Simulation summary

1. 6-atom Co nucleus on low-cristobalite SiO2(101) covered with 4.9 NH2 per nm², most stable cluster geometry obtained, surface reaction not included: HSE06+D3(BJ)//r2SCAN+rVV10 (remark: the same calculation in r2SCAN+rVV10 missed its lab check; may include a change of the surface itself; rests on an intact structure that is metastable against reacting with the surface; the program warned about an electronic state; the surface is metastable, as it has a lower form) ΔE of fission into supported clusters of size 4 and 2 1.74 eV
2. a 6-atom Fe cluster on bare MgO(100), lowest form found, unreacted with the surface: rev-vdW-DF2 (remark: the same calculation in r2SCAN+rVV10 missed its lab check; a larger cell may hold a lower, longer shape) ΔE of fission into supported clusters of size 4 and 2 3.09 eV